Calculated properties

TASK on r2SCAN geometries predicts that ZnSe (F-43m) with Ga on 1.56% of the Zn sites (3.4×10²⁰ cm⁻³) (periodic array of neutral dopants, at the undoped r2SCAN lattice, no spin-orbit coupling) (remark: not checked against measurements; its carriers are neither clearly free nor bound) has a mean energy of the minority-spin Ga s level in the conduction band (above the valence band edge) of 3.60 eV, a bottom of the minority-spin Ga s level in the conduction band (above the valence band edge) of 3.45 eV, a top of the minority-spin Ga s level in the conduction band (above the valence band edge) of 3.70 eV, a filling of the minority-spin Ga s level in the conduction band of 0.0 % and a share on Ga of the minority-spin Ga s level in the conduction band of 29 %.